Calculated properties

- Co8Fe4Ge3Si [Pm-3m]: GGA-PBEsol energy of mixing from FeCo2Ge and FeCo2Si in the Fm-3m structure 1.281 meV/atom
- Hf2WAl2Ga [C2/m]: LDA density of states within about 0.4 eV of the Fermi level 0.618 states/eV per atom
- TaTe2 (tantalum ditelluride), point defect Bi_{Ta} in a sheet, 1-in-12 replacement: HSE06 calculated gap between filled and empty levels 0.000 eV
- Nb4CoIr3Pb4 [P-43m]: r²SCAN formation energy -0.20 eV/atom
- Ag2ScY3(110) slab [P4/mmm], 10.1 Å thick film: HSE06 calculated band gap 0.00 eV
- C3NbTi5 [C2/m], point defect Ag_{Ti} (site 2 of 4), 1-in-20 replacement: GGA-PBEsol substitution energy 3.07 eV
- Mg4Si4SeO11 [P1], middle pair: PET-OMat-S (machine-learned potential) interaction energy of the pair (negative for attraction) -3.748 eV
- Au3Hf2Rh(110) slab [P4mm], 4.9 Å thick film: HSE06 (remark: doubtful) work function 4.36 eV
- Co2Ir3NiY6Zn3 [Imm2]: PET-OMat-S (machine-learned potential) volume 19.4 Å³/atom
- InLa2Pd2 [P4/mbm]: HSE06 (remark: doubtful) density of states within about 0.2 eV of the Fermi level 0.407 states/eV per atom
- Al2C2Ti3V [P-3m1], point defect Ta_{Ti} (site 3 of 3), dopant: Ta, 16.7%: GGA-PBEsol density of states within about 0.4 eV of the Fermi level 0.431 states/eV per atom
- Fe6Pd [C2/m]: GGA-PBEsol formation energy 0.05 eV/atom
- Ga2Pt3Sr [P6/mmm]: r²SCAN volume 18.4 Å³/atom
- B2MoNi(010) slab [P2_1/m], 9.1 Å thick film: r²SCAN+rVV10 work function 5.01 eV
- Ag6AlMg [P-6m2], point defect N_{i}×, supercell size: 24 atoms: r²SCAN+rVV10 density of states within about 0.4 eV of the Fermi level 0.264 states/eV per atom
- YAg8 [I4/mmm], (100) surface, 8.8 Å film: HSE06 (remark: doubtful: it includes the strain energy of another functional's geometry) surface energy 0.89 J/m2